DFT results

Compound & Space group & Theory & V/N [Å3/atom] \\
\hline
Rb$_3$SrCd$_2$Cl$_9$ (rubidium strontium cadmium chloride) & P$\bar{3}$m1 & r2SCAN+rVV10 & 30 \\
La$_2$Pd$_3$CuP$_4$ (lanthanum palladium copper phosphide) & P$\bar{4}$m2 & DFT-r2SCAN & 18 \\
Gd3MnB7 & Cmcm & DFT-r2SCAN & 12 \\
BaHgMnBr4 & P21/m & r2SCAN+U+rVV10 & 34 \\
La$_3$RuPt intermetallic & P2$_1$/c & DFT-r2SCAN & 28 \\
MgAgAu$_4$Al$_2$ intermetallic & R$\bar{3}$m & DFT-r2SCAN & 17 \\
Cu1 Ge1 Se4 Zn2 & I$\bar{4}$2m & DFT-r2SCAN & 23 \\
CaPd$_4$Zn$_2$Ga intermetallic & R$\bar{3}$m & DFT-r2SCAN & 17 \\
Eu2Ni12P7 & P-6 & DFT-r2SCAN & 12 \\
ScTi3Cu2 & P4mm & DFT-r2SCAN & 16 \\
NbNi2Rh & P4/mmm & DFT-r2SCAN & 13 \\
CoRuRh$_2$Ir$_4$ intermetallic & P2/m & DFT-r2SCAN & 14 \\